crystal  system  method  remark  result
isolated Sc atom on free-standing monolayer h-BN with a tetravacancy (one N and its 3 neighbours removed) whose 6 rim sites are occupied by O  at the site where it adsorbs  r2SCAN+rVV10  this method missed its lab check  distance from the sheet's mid-plane 0.25 Å
one Ag atom on free-standing pristine monolayer 1H-MoS2, at 2% biaxial tension  at its energetically most favourable site  r2SCAN+rVV10  -  distance from the sheet's mid-plane 3.45 Å; Bader charge of Ag 0.41 e; Hirshfeld moment of Ag 0.24 μB; net spin moment 1 μB; shortest Ag-S distance 2.65 Å